Calculated properties

Mn2Ir4TlAl (space group P4/mmm) was studied in rVV10 (remark: not the ground state; without LO-TO splitting), where its top optical phonon equals 336 cm-1.
Within PET-OMat-S (machine-learned potential), AlIr2Cu21 (space group P2/m) (remark: without LO-TO splitting) is found to have a top optical phonon of 373 cm-1.
Within PET-MAD-S 1.6 (machine-learned potential), WTiO4 (space group I41md) (remark: without LO-TO splitting) is found to have a top optical phonon of 767 cm-1.
C2H6N10O2 (space group P-1) was studied in PET-OMat-S+D3(BJ) (machine-learned potential) (remark: without LO-TO splitting), where its top optical phonon equals 2892 cm-1.
YLuTa2N4O2 (space group Fmm2) was studied in MACE-MPA-0+D3(BJ) (machine-learned potential) (remark: without LO-TO splitting), where its top optical phonon equals 958 cm-1.
Within MACE-MPA-0 (machine-learned potential), Ca2MgPd4Al3 (space group P-4m2) (remark: without LO-TO splitting) is found to have a top optical phonon of 285 cm-1.
Within PBEsol, BaCaTaNbO6 (space group F-43m) (remark: without LO-TO splitting) is found to have a top optical phonon of 773 cm-1.
Within PET-OMat-S (machine-learned potential), Ta2VN3 (space group P-6) (remark: without LO-TO splitting) is found to have a top optical phonon of 657 cm-1.
rorisite (CaFCl) (+2.4% biaxial strain in the (001) plane, other dimensions held) was studied in r2SCAN (remark: without LO-TO splitting), where its top optical phonon equals 331 cm-1.
SbTaO4 (space group Cmc21) was studied in SevenNet-l3i5 (machine-learned potential) (remark: doubtful; without LO-TO splitting), where its top optical phonon equals 923 cm-1.
Within PBEsol, Cu5S (space group C2/m) (remark: without LO-TO splitting) is found to have a top optical phonon of 229 cm-1.
Within EAM (force field), Ti3TaCoAl5 (space group P4mm) (remark: doubtful: it relaxed to a cell whose proportions differ from the given one's by over 8%; without LO-TO splitting) is found to have a top optical phonon of 290 cm-1.